Calculated properties

Compound  Space group  Case  Functional  Remark  Result
NH2- and NH-covered beta-phase Si3N4(0001) (6.0 and 6.0 per nm², respectively)  -  surface N atom (bonded to H and Si, and to C of the adsorbate; accepting an H bond from N, donating an H bond to N; level with the adsorbate-free surface's top heavy atom) beside reacted CH2 (turned into CH3 (with H from the slab, on N)), at a coverage of 0.67/nm²  HSE06 ΔSCF on r2SCAN+rVV10 geometries  its lab check passed, but had no case like this; other products may be lower  core-level N 1s binding energy (from the vacuum level of the adsorbate-free surface, calibrated to one measured line) 401.89 eV; core-level N 1s binding-energy shift (relative to the substrate's own line) 1.45 eV
the reaction CHNH* → HCN* + H* on Al/Co-terminated CoAl(110)  -  -  r2SCAN+rVV10//rev-vdW-DF2  not checked against measurements; the slab's lower magnetic state isn't used  reaction energy (each species adsorbed separately) -0.59 eV
(10-10)-oriented 180° domain wall in Al0.583Y0.417N with the wurtzite structure  -  zigzag IDB* wall, 1 random configuration, cell size 216 sites  HSE06 on r2SCAN+rVV10 geometries  not checked against measurements; the walls aren't all flat  wall energy 87 mJ/m²; mean barrier for the wall to move one step, held flat 246 mJ/m²
bixbyite In2O3  -  In-site C, In site symmetry C2, defect charge +1, C off-site (interstitial + vacancy type), excl. free-carrier scattering, N_def = 1e20 cm^-3  PBEsol (partly with r2SCAN force constants) + T-matrix and Boltzmann transport  the same calculation in r2SCAN missed its lab check on dopants that give free carriers; the defect's scattering is probably a little low; rough, as an atom is too loosely held to be harmonic  mean phonon-defect scattering rate (0.5 THz) 0.30 ns⁻¹; mean phonon-defect scattering rate (1 THz) 4.8 ns⁻¹; mean phonon-defect scattering rate (1.5 THz) 28 ns⁻¹; mean phonon-defect scattering rate (2 THz) 100 ns⁻¹; mean phonon-defect scattering rate (3 THz) 140 ns⁻¹; mean phonon-defect scattering rate (4 THz) 140 ns⁻¹
amorphous Al2O3 with 7.2 OH per nm²  -  reaction [C2H3O2]* + Ru(EtCp)2 → EtCp* + [C2H3O2]Ru(EtCp)* (Ru(EtCp)2 = bis(ethylcyclopentadienyl)ruthenium) at a full inhibitor layer of acetic acid (bound by AcOH + OH* → C2H3O2* + H2O; 5.4 per nm²), less one molecule per cell,, 1.11 nm² cell, gas at 10 Pa  transition-state theory on rev-vdW-DF2//r2SCAN+rVV10  not checked against measurements; from a constrained structure, not a true saddle; one patch of a glass that a learned potential made; the final products' energy is unknown; the reference layer relaxed to a lower form; the slab has a lower form; with estimated vibrations  log10 of the net rate per site in s⁻¹, ignoring competing reactions (150 °C) -45.0; log10 of the net rate per site in s⁻¹, ignoring competing reactions (250 °C) -36.9; log10 of the net rate per site in s⁻¹, ignoring competing reactions (350 °C) -31.4
a free-standing (100) film of 6 cation layers cut from antipolar orthorhombic (Pbca) HfO2  -  indexed on a 10.0 × 5.2 × 5.0 Å cell, with 2 HF taken up on each face per 26 Å² cell  r2SCAN+rVV10  not checked against measurements; sensitive to the arrangement of H; the k-mesh can miss a band edge  electron affinity (from the bulk band edge, mean of both faces) 3.19 eV
hexagonal GaN  -  F interstitial, lowest-energy configuration for each charge state  DFT-HSE06  not checked against measurements  transition level above the valence band top at a hydrostatic volume change of -1.5% (+1/-1) 0.699 eV; transition level above the valence band top at a hydrostatic volume change of +1.5% (+1/-1) 0.757 eV; transition level above the valence band top at -2% biaxial strain in the (001) plane (+1/-1) 0.755 eV; transition level above the valence band top at -1% strain under uniaxial stress along [100] in the most favourable orientation (+1/-1) 0.701 eV; transition level above the valence band top at +1% strain under uniaxial stress along [100] in the most favourable orientation (+1/-1) 0.695 eV
4H-SiC (space group P6₃mc) with 1.56% of the Si atoms replaced by Bi (7.6×10²⁰ cm⁻³)  -  dopants: neutral and periodic, site: quasi-cubic, neighbors: 4 C, lattice: undoped r2SCAN, site symmetry: 3m, SOC: off  TASK on r2SCAN geometries  not checked against measurements; another form is close in energy, and other methods may prefer it; one dopant per cell can't show mixed charge states  number of free carriers per dopant in the host's bands 0.00
CH2C(C)O on Rh(211)  -  -  rev-vdW-DF2  -  net Bader charge on the adsorbate -0.68 e; work function change on adsorption (one adsorbate per 1.07 nm²) -0.01 eV; highest harmonic wavenumber of the adsorbate 3094 cm-1
amorphous In-Ga-Zn oxide (In:Ga:Zn = 3:1:1)  -  In atom (bonded to 6 O; 3.07 Å from the defect) at interstitial H (charge -1; as a hydroxyl; nearest metals In at 2.5 Å, Zn at 2.7 Å, In at 2.7 Å, In at 2.8 Å and In at 3.1 Å)  HSE06 on r2SCAN geometries  such values missed their lab check, which had only other elements; a learned potential made the glass; it may ionize in a larger cell; metals trap two of the electrons, and in HSE06 such forms are almost never as stable as charge +1; includes a lasting rearrangement of the glass  quadrupole coupling C_Q of ¹¹⁵In 95 MHz
amorphous InGaZnO4 (cooled at 3 K/ps)  -  O atom (bonded to 1 Ga and 2 Zn at 1.88 to 2.02 Å), defect-free, quenched sample 7  r2SCAN with semicore states  such values missed their lab check; a learned potential made the glass  quadrupole coupling C_Q of ¹⁷O -4.30 MHz
gaseous La(iPrCp)2⁺  -  singlet, rearranged, cation of: bis(isopropylcyclopentadienyl)lanthanum  ωB97X-D3(BJ)  -  shortest La-C distance 2.673 Å
rutile GeO2  P42/mnm  F on O's site next to a vacancy of O, charge +1  DFT-r2SCAN  -  Bader charge of Ge (mean over 2 atoms 1.4 Å from the defect's centre) 1.98 e; Bader charge of O (mean over 3 atoms 2.4 Å from the defect's centre) -1.27 e; Bader charge of Ge (one atom 3.2 Å from the defect's centre) 2.61 e; Bader charge of Ge (one atom 3.4 Å from the defect's centre) 2.48 e; Bader charge of O (mean over 4 atoms 3.6 Å from the defect's centre) -1.29 e; Bader charge of O (mean over 4 atoms 3.7 Å from the defect's centre) -1.28 e
perovskite KTaO3  -  (001) film at +3% biaxial strain, space group Amm2, pseudocubic axes a ≤ b  DFT-PBEsol  the same calculation in PBEsol on the r2SCAN+rVV10 structure missed its lab check  optical permittivity along a 4.75; optical permittivity along b 4.75; optical permittivity along c 5.10
(0001) face of ruthenium with 25% of its hcp hollows filled by oxygen in a 2×2 superstructure  -  N atom (bonded to 2 C and Si; one of 3 alike) of intact adsorbed SiH(NMe2)3, at a coverage of 0.99/nm²  RPBE ΔSCF on r2SCAN+rVV10 geometries  its lab check passed, but had no case like this; at best metastable, as a reacted form is lower  core-level N 1s binding energy (from the Fermi level, calibrated to one measured line) 399.00 eV
P21/c monoclinic phase of ZrO2 with Ti dopants occupying 6.25% of cation sites  -  lattice-matched to the polar phase's (001) plane under +1% biaxial strain, own minimum-energy orientation, cation disorder from a single Zr30Ti2O64 SQS  r2SCAN+rVV10  not checked against measurements  shortest edge of the pseudocubic cell 5.091 Å; middle edge of the pseudocubic cell 5.216 Å; longest edge of the pseudocubic cell 5.317 Å